At the BLYP level, CoPtGeSi [Pm, #6] shows an electronic density of states near the Fermi level (within about 0.2 eV) of 0.327 states/eV per atom.
At the rMS-RPBEl level, ScPt5P [P4/mmm] shows an electronic density of states near the Fermi level (within about 0.2 eV) of 0.195 states/eV per atom.
At the r2SCAN+rVV10 level, quaternary Heusler CoFeCrGe [F-43m, #216] (+1.6% biaxial strain in (001), no Poisson relaxation) (remark: doubtful: the cells may be in different spin or electronic states, so their differences needn't come from the stated change) shows an electronic density of states near the Fermi level (within about 0.2 eV) of 0.541 states/eV per atom and a mean in-plane normal stress in the tension-positive convention of 6.254 GPa.
According to HSE06, PtCo3Fe [P2_1/m, #11] (P = 4 GPa) has an electronic density of states near the Fermi level (within about 0.2 eV) of 0.262 states/eV per atom, a spin polarization near the Fermi level of -29.81 % and a maximum local spin moment of 3.402 μB.
According to r2SCAN, CuTiB [P-3m1, #164] (+1.5% isotropic strain within the (0001) plane) (remark: doubtful: the average over energy may be far from the value at the Fermi level itself, and can even change the other way) has an electronic density of states near the Fermi level (within about 0.2 eV) of 0.406 states/eV per atom.
At the HSE06 level, NiAg8 [I4/mmm, #139] (+3% isotropic strain within the (001) plane) (remark: doubtful) shows an electronic density of states near the Fermi level (within about 0.2 eV) of 0.252 states/eV per atom.
At the WC level, PdNi2Co [P4/mmm, #123] (+1% isotropic strain within the (001) plane) shows an electronic density of states near the Fermi level (within about 0.2 eV) of 1.109 states/eV per atom, a ⟨v_F⟩ of 3.092 10⁵ m/s, a spin polarization near the Fermi level of -67.50 % and a maximum local spin moment of 1.872 μB.
At the rMS-RPBEl level, AgRuTaO6 [P312, #149] shows an electronic density of states near the Fermi level (within about 0.2 eV) of 0.262 states/eV per atom, a spin polarization near the Fermi level of 78.44 % and a maximum local spin moment of 1.549 μB.